Hf5N2(510) (C2/c)
functional: r2SCAN
remark: on (510)
activation barrier E_a for dissociative adsorption of H2O(g) calculated with the r2SCAN functional: 0.00 eV

Ta2Nb2C3(31-1) (C2/m)
functional: r2SCAN
remark: on (31−1), with the saddle 0.16 eV below the gas
activation barrier E_a for dissociative adsorption of H2O(g) calculated with the r2SCAN functional: 0.00 eV